## amorphous silicon-boron-carbon-nitrogen (20 at.% Si, 20 at.% B, 45 at.% C and 15 at.% N, density 2.854 g/cm³)
r2SCAN+rVV10 results
remark: a learned potential made the glass
Young's modulus: 333 GPa
mean coordination: 3.66
mean bond length: 1.676 Å
formation energy: 0.0140 eV/atom
pressure: 3.4 GPa

## Co0.85Ta0.08B0.07 metallic glass
r²SCAN results
remark: a learned potential made the glass
density: 9.790 g/cm³
mean coordination: 12.4
mean bond length: 2.506 Å
formation energy: 0.0733 eV/atom

## a-Si0.56Zr0.23B0.21O1.89
r2SCAN with HSE06's shift results
remark: a learned potential made the glass
calculated Tauc gap: 6.01 eV
refractive index at 633 nm: 1.622

## a-Te0.89Ge0.11
r2SCAN+rVV10 results
remark: a learned potential made the glass
density: 5.617 g/cm³
Young's modulus: 19.0 GPa
mean coordination: 2.41
mean bond length: 2.781 Å
formation energy: 0.106 eV/atom

## a-Si0.42La0.36Al0.22O1.71
HSE results
remark: a learned potential made the glass
calculated gap with tail states: 5.69 eV

## a-S0.413As0.24Se0.232Ge0.115
a learned potential results
density: 3.253 g/cm³
number density: 33.83 atoms/nm³
mean coordination: 2.476

## a-Se0.5S0.35Si0.15
r²SCAN results
remark: a learned potential made the glass
static dielectric constant: 5.53

## a-S0.5Te0.45As0.05
r2SCAN+rVV10 results
remark: a learned potential made the glass
density: 4.207 g/cm³
Young's modulus: 15.9 GPa
mean coordination: 2.15
mean bond length: 2.466 Å
formation energy: 0.114 eV/atom

## a-La0.65Ta0.29Hf0.06O1.82
r2SCAN+rVV10 results
remark: a learned potential made the glass
density: 6.993 g/cm³
Young's modulus: 82.6 GPa
mean coordination of the cations: 6.64
mean bond length: 2.340 Å
formation energy: -3.57 eV/atom

## a-S0.48Ge0.3Se0.22
r2SCAN+rVV10 results
remark: a learned potential made the glass
density: 3.119 g/cm³
Young's modulus: 15.6 GPa
mean coordination: 2.60
mean bond length: 2.271 Å
formation energy: -0.232 eV/atom

## a-Te0.45S0.35Si0.15Ge0.05
r2SCAN with HSE06's shift results
remark: a learned potential made the glass
refractive index at 1550 nm: 3.230

## a-Ta0.79Pb0.21Ox
r2SCAN+rVV10 results
remark: a learned potential made the glass
density: 7.859 g/cm³
Young's modulus: 73.2 GPa
mean coordination of the cations: 5.75
mean bond length: 2.099 Å
formation energy: -2.82 eV/atom

## amorphous silicon yttrium aluminum oxynitride (Si0.51Y0.25Al0.24O0.77N0.656)
r²SCAN results
remark: a learned potential made the glass
static dielectric constant: 11.1

## a-Se0.64Sb0.19Ge0.12S0.05
r2SCAN+rVV10 results
remark: a learned potential made the glass
density: 4.605 g/cm³
Young's modulus: 16.9 GPa
mean coordination: 2.49
mean bond length: 2.491 Å
formation energy: -0.148 eV/atom

## a-As0.35Te0.3Sb0.2Ge0.15
r2SCAN with HSE06's shift results
remark: a learned potential made the glass; this method failed a lab check: Tauc gap, between like materials
calculated Tauc gap: 0.633 eV

## amorphous Ti55Al26Cu12Mg7
r²SCAN results
remark: a learned potential made the glass
density: 4.308 g/cm³
mean coordination: 12.2
mean bond length: 2.846 Å
formation energy: -0.0924 eV/atom

## amorphous aluminum silicon oxynitride (Al0.65Si0.35O0.769N0.604)
r²SCAN results
remark: a learned potential made the glass
static dielectric constant: 8.56

## amorphous Ge50S31Te19
r²SCAN results
remark: a learned potential made the glass
static dielectric constant: 26.5

## a-Si0.62Y0.22B0.16O1.81
r²SCAN results
remark: a learned potential made the glass
static dielectric constant: 6.37

## a-Se0.56S0.31Ge0.13
r2SCAN with HSE06's shift results
remark: a learned potential made the glass
refractive index at 1550 nm: 2.344

## a-Si0.88B0.12Ox
r2SCAN with HSE06's shift results
remark: a learned potential made the glass
calculated Tauc gap: 8.32 eV
refractive index at 633 nm: 1.445

## a-Si0.54B0.35Mg0.11O1.72
r2SCAN+rVV10 results
remark: a learned potential made the glass
density: 2.182 g/cm³
Young's modulus: 51.8 GPa
mean coordination of the cations: 3.75
mean bond length: 1.608 Å
formation energy: -2.81 eV/atom

## a-Si0.54Al0.46O1.77
r2SCAN with HSE06's shift results
remark: a learned potential made the glass
calculated Tauc gap: 6.32 eV
refractive index at 633 nm: 1.548

## amorphous Si77Al23 oxynitride with 40% N
r²SCAN results
remark: a learned potential made the glass
static dielectric constant: 6.96